Computed values

rev-vdW-DF2 run on AuAlS2 in C2/c, -0.75% biaxial strain in the (001) plane finished: calculated electronic band gap = 0.74 eV
DFT (r2SCAN) run on Y₃LaSb₂Se₂ in Pm, no. 6 finished: cell length a = 7.419 Å, unit cell dimension b = 4.310 Å, c-axis length = 7.466 Å, ρ_calc = 5.958 g/cm³, ⟨dNN⟩ = 2.988 Å, β (conventional cell) = 109.5 degrees
MACE-MPA-0 (machine-learned potential) run on BiCsS₂ in R3̄m, no. 166 finished: G_Hill = 18.19 GPa, modulus of elasticity (Hill average) = 46.45 GPa, elastic stiffness c11 = 58.78 GPa, elastic stiffness c12 = 18.13 GPa, elastic stiffness c13 = 23.66 GPa, elastic stiffness c33 = 64.89 GPa
DFT (PBEsol) run on Mo2Ru4IrAl in R-3m finished: average DOS within approximately ±0.2 eV of the Fermi level = 0.285 states/eV per atom, G_Hill = 134.7 GPa, modulus of elasticity (Hill average) = 348.5 GPa, elastic stiffness c11 = 527.0 GPa, elastic stiffness c12 = 238.5 GPa, elastic stiffness c13 = 136.1 GPa
rVV10 run on Ti₃Zr₃Te₄ in Amm2, no. 38, -1% strain applied along the [100] axis (remark: without LO-TO splitting) finished: ω_max(Γ) = 242 cm-1
hybrid DFT (HSE06) run on Hg₂Mg₃Te₅ in R3m, no. 160, at a pressure of 4 GPa finished: calculated electronic band gap = 1.45 eV
DSH run on B₂PAs in P4̄m2, no. 115 finished: calculated smallest direct gap = 2.010 eV
DFT (r2SCAN) run on MoWTaAs₃ in R3, no. 146, with the lattice vectors of TaWMoP₃ finished: average DOS within approximately ±0.2 eV of the Fermi level = 0.474 states/eV per atom
DFT (r2SCAN) run on tetragonal barium tungstate, (001) in-plane biaxial strain of +2% finished: average volume per atom = 17.2 Å3/atom
r²SCAN+D3(BJ) run on Ti2MoS4Se2 in P-6m2 finished: E_f = -1.19 eV per atom
optB88-vdW run on Hf₃S₃SeTe₂ in P31m, no. 157 finished: E_f = -1.50 eV per atom
LAK run on BaCu2P4 in I4/mmm (remark: doubtful: it includes the strain energy of another functional's geometry) finished: E_f = -0.47 eV per atom